We ran r²SCAN+SOC on a neutral Rh-on-Ga antisite in RhPdGa (I4mm) (27-atom cell) and found that its N(E) within ~0.4 eV of EF is 0.739 states/eV per atom.
We ran r²SCAN on In12C2P3N (P1, no. 1) and found that its N(E) within ~0.4 eV of EF is 0.245 states/eV per atom and its formation energy referenced to the C2/m phases of In6CN2 and In6CP2 is 15.80 meV per atom.
We ran r²SCAN on Ga substituting for Ge in CaNiAgGe (P4/nmm) (1 in 8) and found that its N(E) within ~0.4 eV of EF is 0.569 states/eV per atom.
When the V_{Y}^0 defect in YAlGe (I4/mmm, no. 139) (30-atom cell) is calculated with r²SCAN, the N(E) within ~0.4 eV of EF is 0.362 states/eV per atom.
We ran GGA-PBEsol on the Se_{Te} defect in SnSTe (I41md, no. 109) (1 in 8) and found that its N(E) within ~0.4 eV of EF is 0.349 states/eV per atom.
When V2Ni9Ga (P4/mmm, no. 123) is calculated with GGA-PBEsol, the N(E) within ~0.4 eV of EF is 1.035 states/eV per atom and the DOS spin polarization near EF is 7.25 %.
We ran GGA-PBEsol on the H_{i}^0 defect in rock-salt yttrium phosphide (Fm-3m, no. 225) (32-atom cell) and found that its N(E) within ~0.4 eV of EF is 0.134 states/eV per atom.
When the O_{i}^0 defect in Hf4SnC2Bi (P-6m2, no. 187) (32-atom cell) is calculated with HISS, the N(E) within ~0.4 eV of EF is 0.289 states/eV per atom.
When the Co_{Pt} defect (next to 3 In and 9 Pt) in Pt5In (P-62m, no. 189) (20% Co) is calculated with HISS, the N(E) within ~0.4 eV of EF is 0.390 states/eV per atom, the DOS spin polarization near EF is -6.44 %, the total spin moment ms of the cell is 2.073 μB and the maximum spin magnetic moment on a single atom is 2.032 μB.
When Ba4Zn3Ge (Pmm2) is calculated with r²SCAN+SOC, the N(E) within ~0.4 eV of EF is 0.851 states/eV per atom.
When the Y_{Sc}^0 defect (site 2 of 3) in YSc5S6 (C2/m, no. 12) (36-atom cell) is calculated with r²SCAN, the N(E) within ~0.4 eV of EF is 0.509 states/eV per atom.
We ran HSE on MnAu14Ge (Amm2, no. 38) and found that its N(E) within ~0.4 eV of EF is 0.284 states/eV per atom, its DOS spin polarization near EF is -1.34 % and its maximum spin magnetic moment on a single atom is 4.512 μB.
When the F_{N} defect (next to 4 Hf and 2 Zr) in ordered Hf1.5Zr0.5N (C2/m, no. 12) (1 in 12) is calculated with r²SCAN+rVV10, the N(E) within ~0.4 eV of EF is 0.579 states/eV per atom.
We ran AM05 on the Sn_{Sb} defect in Sr4SbTe3 (Pm-3m, no. 221) (1 in 4) and found that its N(E) within ~0.4 eV of EF is 0.489 states/eV per atom.
We ran r²SCAN+SOC on RhNi3Al4 (P4/mmm, no. 123) and found that its N(E) within ~0.4 eV of EF is 0.403 states/eV per atom.
When the B_{i}^0 defect in Y2NiSi3 (P6/mmm, no. 191) (24-atom cell) is calculated with HSE, the N(E) within ~0.4 eV of EF is 0.276 states/eV per atom.
We ran r²SCAN+SOC on the Sn_{Mg} defect (next to 2 Ca and 10 Mg) in CaMg14Hf (P-6m2, no. 187) (1 in 28) and found that its N(E) within ~0.4 eV of EF is 0.490 states/eV per atom.
When a neutral V-on-Ti antisite (site 4 of 4) in ZrTi4VN6 (P1) (36-atom cell) is calculated with r²SCAN+D3(BJ)-ATM, the N(E) within ~0.4 eV of EF is 0.402 states/eV per atom.
We ran rMS-RPBEl on Fe11Si (Cmmm, no. 65) and found that its N(E) within ~0.4 eV of EF is 0.790 states/eV per atom, its DOS spin polarization near EF is 9.51 % and its maximum spin magnetic moment on a single atom is 2.396 μB.
When a neutral N interstitial in HfZr5C5 (P-1) (33-atom cell) is calculated with r²SCAN-L, the N(E) within ~0.4 eV of EF is 0.248 states/eV per atom.
When the Pb_{Sb} defect in NiSnSb (R-3m, no. 166) (1 in 8) is calculated with GGA-PBEsol, the N(E) within ~0.4 eV of EF is 0.526 states/eV per atom.
We ran SG4 on Cr2WMoC4 (Pmm2) and found that its N(E) within ~0.4 eV of EF is 0.297 states/eV per atom.
When the Li_{Mg} defect (site 1 of 3) in Mg3Zr2Ga3 (Pmmm, no. 47) (1 in 12) is calculated with DFT-LDA, the N(E) within ~0.4 eV of EF is 0.358 states/eV per atom.
We ran BLYP on Rh2Pt (Pnma) and found that its N(E) within ~0.4 eV of EF is 1.585 states/eV per atom.
We ran GGA-PBEsol on the N_{S} defect in rock-salt plutonium monosulfide (1 in 16) and found that its N(E) within ~0.4 eV of EF is 2.628 states/eV per atom, its DOS spin polarization near EF is 87.23 %, its total spin moment ms of the cell is 87.67 μB and its maximum spin magnetic moment on a single atom is 4.788 μB.
We ran r²SCAN on the C_{N} defect (site 2 of 7) in Cr2Ti3Hf2N7 (R3m, no. 160) (14.3% C) and found that its N(E) within ~0.4 eV of EF is 0.289 states/eV per atom, its DOS spin polarization near EF is -8.58 %, its total spin moment ms of the cell is 4.857 μB and its maximum spin magnetic moment on a single atom is 2.583 μB.
We ran GGA-PBEsol on TaNb4VN6 (R3) and found that its N(E) within ~0.4 eV of EF is 0.243 states/eV per atom.
When TaNbCo5Ni (P4/mmm, no. 123) is calculated with r²SCAN-L, the N(E) within ~0.4 eV of EF is 0.866 states/eV per atom.
When Sn4Ge3 (P1, no. 1) is calculated with GGA-PBEsol, the N(E) within ~0.4 eV of EF is 0.119 states/eV per atom.
We ran r²SCAN+rVV10 on Au6Cu5In (P2/m, no. 10) and found that its N(E) within ~0.4 eV of EF is 0.282 states/eV per atom.
When NaSi3Ge3 (Cmc21, no. 36) is calculated with r²SCAN, the N(E) within ~0.4 eV of EF is 0.239 states/eV per atom and the highest zone-center phonon frequency of the computed cell is 434.9 1/cm.
When Mg4Zr4Pd3Pt5 (Cm) is calculated with GGA-PBEsol, the N(E) within ~0.4 eV of EF is 0.573 states/eV per atom and the formation energy referenced to the P63/mmc phases of MgZrPd2 and MgZrPt2 is -14.41 meV per atom.